Simulation summary

When the reaction [C2H3O2]* + WF6 → F* + [C2H3O2]WF5 at a full inhibitor layer of acetic acid (bound by AcOH + NH2* → C2H3O2* + NH3; 4.3 per nm²), less one molecule per cell, on amorphous Si3N4 with 4.3 NH2 and 4.3 NH per nm² (1.16 nm² cell) is calculated with HSE06-D3(BJ)//r²SCAN+rVV10 (remark: not checked against measurements; a higher saddle may lie on the way; an unconfirmed saddle; its edge-sharing tetrahedra may be unusually reactive; one patch of a glass that a learned potential made; the slab has a lower form), the ETS relative to the separated reactants is 1.02 eV and the activation energy from the adsorbed state is 1.72 eV.
When the reaction O-H* + HfCl4 → O-HfCl3* + HCl at a full inhibitor layer of butyl(dimethylamino)dimethylsilane (bound by SiMe2(nBu)(NMe2) + H* → SiC6H15* + C2H7N; 2.1 per nm²) on amorphous SiO2 film surface with an areal OH density of 4.1/nm² (1.45 nm² cell) is calculated with rev-vdW-DF2//r²SCAN+rVV10 (remark: not checked against measurements; an unconfirmed saddle; one patch of a glass that a learned potential made; the slab has a lower form), the ETS relative to the separated reactants is 0.20 eV, the activation energy from the adsorbed state is 0.83 eV and the ΔE‡ shift of the TS level by the inhibitor (inhibited − uninhibited, best site on each) is 0.67 eV.
When the reaction Hf(NMe2)4 → Hf(NMe2)3* + NMe2* (Hf(NMe2)4 = tetrakis(dimethylamido)hafnium) at a full inhibitor layer of HCOOH (bound by HCOOH → CHO2* + ½ H2; 7.6 per nm²) on bare Ru(0001) (1.57 nm² cell) is calculated with rev-vdW-DF2//r²SCAN+rVV10 (remark: not checked against measurements; from a constrained structure, not a true saddle; the inhibitors move aside, over an unknown barrier), the ETS relative to the separated reactants is 4.48 eV, the activation energy from the adsorbed state is 5.28 eV and the ΔE‡ shift of the TS level by the inhibitor (inhibited − uninhibited, best site on each) is 7.04 eV.